* CoNi$_{5}$Pt$_{6}$ (P4/mmm), V$_\text{Co}^{×}$, 48-atom supercell: DFT (PBEsol) (remark: doubtful) net spin moment of the cell 28.59 μB
* SrTa2O6 (Pnma), In substituting for Sr, 1 in 4: r²SCAN+D3(BJ)-ATM net spin moment of the cell 1 μB, largest spin moment on one atom 0.311 μB
* CaCoF$_{5}$ (C2/c), V$_\text{F}^{×}$ (site 3 of 3), 28-atom supercell: DFT (PBEsol) (remark: not the ground state) net spin moment of the cell 15 μB, largest spin moment on one atom 2.992 μB
* BaCoF6 (R-3m), neutral Co vacancy, 32-atom cell: DFT (r2SCAN) (remark: doubtful: the run may have ended in a false, metastable or unconverged electronic or spin state) net spin moment of the cell 7 μB, largest spin moment on one atom 1.171 μB
* K3SiF7 (P4/mbm), neutral F vacancy (3-fold site), 44-atom cell: DFT (LDA) net spin moment of the cell 0.999 μB, largest spin moment on one atom 0.200 μB
* Ba$_{2}$O$_{6}$PdZr (Fm-3m), vanadium on the Zr site, sublattice concentration 1/4: mBJ (remark: doubtful: the moment doesn't fit the electron count, so bands are partly filled on this k-mesh) net spin moment of the cell 0.764 μB, largest spin moment on one atom 0.246 μB
* MgCd3S4 (P3m1), Cu substituting for Mg, 1 in 4: DFT (LDA) (remark: doubtful: the moment doesn't fit the electron count, so bands are partly filled on this k-mesh) net spin moment of the cell 0.845 μB, largest spin moment on one atom 0.289 μB
* Al$_{3}$AsGa$_{4}$Sb$_{6}$ (P1), V$_\text{Ga}^{×}$ (site 3 of 4), 42-atom supercell: DFT (r2SCAN) (remark: doubtful: the moment doesn't fit the electron count, so bands are partly filled on this k-mesh) net spin moment of the cell 1.216 μB, largest spin moment on one atom 0.126 μB
* InMg$_{2}$MoO$_{6}$ (R3), Ca$_\text{Mg}$ (site 1 of 2), sublattice concentration 1/8: DFT (r2SCAN) net spin moment of the cell 4 μB, largest spin moment on one atom 0.650 μB
* LiNbO$_{6}$Sc$_{2}$ (R3), Co$_\text{Li}$, sublattice concentration 1/4: DFT (PBEsol) net spin moment of the cell 2 μB, largest spin moment on one atom 1.984 μB
* beta-cristobalite silicon(IV) oxide (I-42d), vanadium on the Si site, sublattice concentration 1/16: r²SCAN+D3(BJ)-ATM net spin moment of the cell 1 μB, largest spin moment on one atom 0.805 μB
* Si (elemental silicon) (Ia-3), substitutional vanadium, sublattice concentration 1/64: rMS-RPBEl (remark: doubtful: the moment doesn't fit the electron count, so bands are partly filled on this k-mesh) net spin moment of the cell 2.503 μB, largest spin moment on one atom 1.987 μB